Al3Ga2InAs6 (#156)
functional: MS-B86bl
volume: 24.3 Å³/atom

PbSnGe4Si10 (#38), (010) in-plane biaxial strain of +1.5%
functional: r²SCAN
remark: doubtful
mean electron mass: 0.24 m_e

Ni2S3 (#148)
functional: r²SCAN
density: 4.658 g/cm³
mean distance to the nearest neighbour: 2.283 Å
lattice constant a: 5.815 Å
mean distance from the S site to its 4 nearest neighbours: 2.297 Å

Mo2SnS3Se3 (#156)
functional: HSE06+D3(BJ)
remark: doubtful: it includes the strain energy of another functional's geometry
energy of formation: -0.54 eV/atom

Au6CdBi (Pmm2)
functional: MS-PBEl
energy of formation: -0.04 eV/atom

ordered Mg0.75Zn0.25O (#65)
functional: GGA-PBEsol
bulk modulus: 164 GPa

NbSTe (#216)
functional: HSE
theoretical band gap: 0.00 eV

Pd2PtAl5 (#139)
functional: HSE
bulk modulus: 148 GPa

MoPd8 (I4/mmm), +0.75% biaxial strain in the (001) plane
functional: GGA-PBEsol
remark: doubtful: the average over energy may be far from the value at the Fermi level itself, and can even change the other way
density of states within about 0.2 eV of the Fermi level: 0.877 states/eV per atom

Ti4Rh4As3P (Pm)
functional: r²SCAN
mean distance from the Ti site to its first shell of neighbours: 2.876 Å

GaCuSb (#107)
functional: rVV10
lowest optical phonon at the zone centre (negative if imaginary): -26.68 cm⁻¹

W3CrTa4N4 (#107), (001) in-plane biaxial strain of +1.5%
functional: PBEsol+DMFT
largest lasting moment of a d shell in the paramagnet: 0.116 μB
largest instantaneous moment of a d shell: 1.843 μB
mass enhancement of the quasiparticles: 1.056

CdTl2SiS4 (#121)
functional: WC
hole mass (harmonic mean over directions): 0.777 m_e

MoMgBa2O6 (#225)
functional: r²SCAN
volume: 13.3 Å³/atom

Ir3CuAl4 (I4/mmm), I4/mmm order with 50% unlike pairs
functional: HSE
theoretical band gap: 0.00 eV

RuZr5N5 (C2/m), +1.5% uniaxial strain along [100]
functional: SevenNet-l3i5 (machine-learned potential)
energy relative to the unstrained cell: 2.043 meV/atom
uniaxial stress, positive in tension: 3.254 GPa